Task: estimate the rev-vdW-DF2 result for Hf3SSeTe4 (P3m1).
Answer: formation energy from the elements -1.11 eV per atom

Q: What does r2SCAN+D3(BJ)-ATM give for rhombohedral potassium barium molybdenum oxide (K₂BaMo₂O₈) (R3̄m) (remark: doubtful: it includes the strain energy of another functional's geometry)?
A: The formation energy from the elements is -2.52 eV per atom.

Task: estimate the r2SCAN+rVV10 result for TiPtRhZn (I-4m2) (remark: doubtful: it includes the strain energy of another functional's geometry).
Answer: formation energy from the elements -0.88 eV per atom

Q: What does PET-MAD-S 1.6 (machine-learned potential) give for orthorhombic La-Pd-Cu-Al compound La₂PdCuAl₄ (Amm2)?
A: The formation energy from the elements is -0.64 eV per atom.

Q: What does SCAN+rVV10 give for In2Ga3Al2As7 (R3m) (remark: doubtful: it includes the strain energy of another functional's geometry)?
A: The formation energy from the elements is -0.38 eV per atom.

Task: estimate the PET-OMAD-S (machine-learned potential) result for rhombohedral ordered Cd₀.₅Mg₀.₅Se₀.₂₅Te₀.₇₅ (R3m).
Answer: formation energy from the elements -0.64 eV per atom

Task: estimate the RPA@r2SCAN result for monoclinic H₂AlCoO₄ (Cm).
Answer: formation energy from the elements -1.81 eV per atom

Task: estimate the PET-OMat-S (machine-learned potential) result for cubic osmium palladium phosphide (OsPdP) (F4̄3m).
Answer: formation energy from the elements -0.22 eV per atom

Task: estimate the AM05 result for Sr2HfS4 (I4/mmm).
Answer: formation energy from the elements -1.78 eV per atom

Task: estimate the WC result for tetragonal barium zirconium nitride (BaZrN₂) (P4/nmm).
Answer: formation energy from the elements -1.40 eV per atom

Q: What does rSCAN give for tetragonal cesium magnesium arsenide (CsMg₄As₃) (P4/mmm)?
A: The formation energy from the elements is -0.82 eV per atom.

Task: estimate the optB86b-vdW result for triclinic LiAgCdSiSe₃Te (P1).
Answer: formation energy from the elements -0.48 eV per atom

Task: estimate the r2SCAN result for orthorhombic AlB₃P₂Sb₂ (Cmm2).
Answer: formation energy from the elements 0.15 eV per atom

Task: estimate the LDA result for tetragonal SiGe₁₃ (I4̄m2) (remark: doubtful: it includes the strain energy of another functional's geometry).
Answer: formation energy from the elements 0.01 eV per atom

Q: What does r2SCAN give for trigonal LaAgSeS (P3m1)?
A: The formation energy from the elements is -1.54 eV per atom.

Task: estimate the PET-OMAD-S (machine-learned potential) result for tetragonal Ta-Mg compound Ta₃Mg (P4/mmm).
Answer: formation energy from the elements 0.23 eV per atom

Q: What does r2SCAN give for orthorhombic ordered Sc₀.₅In₀.₂₅Al₀.₂₅N (Cmmm)?
A: The formation energy from the elements is -1.35 eV per atom.

Task: estimate the PET-OMat-S (machine-learned potential) result for hexagonal ScSH (P6̄m2).
Answer: formation energy from the elements -1.38 eV per atom

Q: What does MACE-MPA-0 (machine-learned potential) give for K2TiWN4 (I-4)?
A: The formation energy from the elements is -0.86 eV per atom.

Q: What does PBEsol give for orthorhombic titanium vanadium silicide (Ti₂VSi₆) (C222)?
A: The formation energy from the elements is -0.64 eV per atom.

Task: estimate the PBEsol result for Ca2AgSb (Fm-3m).
Answer: formation energy from the elements -0.69 eV per atom

Q: What does HSE06 give for monoclinic niobium titanium molybdenum silicide (NbTiMo₂Si₄) (Pm) (remark: doubtful: it includes the strain energy of another functional's geometry)?
A: The formation energy from the elements is -0.51 eV per atom.

Q: What does HSE06 give for RuPdGe2 (P4/mmm)?
A: The formation energy from the elements is -0.30 eV per atom.

Task: estimate the SCAN result for orthorhombic W-Ti-Ru-Ni compound WTiRuNi (Pmmm).
Answer: formation energy from the elements -0.18 eV per atom